First-principles data

Task: estimate the harmonic transition-state theory on RPBE//rev-vdW-DF2 result for the reaction (MeCp)* → cyclo[C(CH2)CHCHCHCH]* + H* on Ru(0001).
Answer: decadic logarithm of the forward rate coefficient in s⁻¹ at 200 °C 10.2, decadic logarithm of the forward rate coefficient in s⁻¹ at 300 °C 10.7, decadic logarithm of the forward rate coefficient in s⁻¹ at 400 °C 11.0 and log₁₀(k_−1/s⁻¹), reverse step, per site with θ = 1 for each reacting adsorbate, T = 300 °C 6.9

Q: What does harmonic transition-state theory on RPBE//rev-vdW-DF2 give for the bond scission of adsorbed BHBr that gives BH* and Br* on molybdenum (110)?
A: The decadic logarithm of the forward rate coefficient in s⁻¹ at 200 °C is 10.3, the decadic logarithm of the forward rate coefficient in s⁻¹ at 300 °C is 10.7, the decadic logarithm of the forward rate coefficient in s⁻¹ at 400 °C is 10.9 and the log₁₀(k_−1/s⁻¹), reverse step, per site with θ = 1 for each reacting adsorbate, T = 300 °C is 4.0.